Computed values

HSE run on Gd1 La2 O3 (space group P3̄m1, No. 164), (101̄0) surface, t_film = 12.2 Å finished: magnetic moment = 1.2 μB per atom
PBE0 run on Hf1 Pd1 S6 Zr1 (space group P1, No. 1) finished: calculated VBM–CBM gap = 2.1 eV
r2SCAN+SOC run on N5 Zr6 (space group C2/m, No. 12), (110) surface, t_film = 4.6 Å (remark: doubtful: it includes the strain energy of another functional's geometry) finished: surface formation energy = 2.3 J m-2
r²SCAN run on In2 Sn1 Sr1 Zn1 (space group I4mm, No. 107), (100) surface, t_film = 7.1 Å finished: average nearest-neighbor distance ⟨d_NN⟩ = 2.894 angstrom, film thickness measured between the outermost atomic centers = 5.177 angstrom, smallest interatomic separation = 2.658 angstrom
HSE run on In3Al2P4As (space group Imm2), (010) surface, 4.1 Å film finished: ionization energy = 5.7 eV
HSE run on Ca2Ni (space group Pnma), (010) surface, 7.9 Å film (remark: doubtful: it includes the strain energy of another functional's geometry) finished: surface formation energy = 0.7 J m-2
r2SCAN+rVV10 run on Rh1 Sc1 Si3 (space group Cmmm, No. 65), (100) surface, t_film = 7.8 Å finished: work function = 4.7 eV
HSE run on ordered Mg₀.₂Cd₀.₈Te (space group R3m, No. 160) finished: calculated max. energy gap near E_F = 1.729 eV, calculated HOMO-LUMO energy gap ΔE_HL = 1.729 eV